Computed values

Formula  Symmetry  Method  Result
monoclinic C$_{15}$H$_{17}$NO$_2$  P2$_1$, No. 4  r²SCAN+rVV10  average Bader volume of C 9.5 Å3; average Bader volume of H 6.6 Å3; average Bader volume of O 15.7 Å3; average Bader volume of N 11.8 Å3
tetragonal La$_2$Ni$_3$PdAs$_4$  P$\bar{4}$m2, No. 115  r²SCAN  volume 17.7 Å^3/atom
Nb2Mn3Ni  P63/mmc  r²SCAN  density of states at the Fermi energy 0.95 per eV per atom
monoclinic LaPd$_3$Ge$_2$  C2/m, No. 12  r²SCAN  number of electrons in occupied 4s states per Ge atom 1.4; band center ε_4s − E$_F$ of occupied Ge states -8.89 eV; number of electrons in occupied 4p states per Ge atom 2.8; band center ε_4p − E$_F$ of occupied Ge states -3.25 eV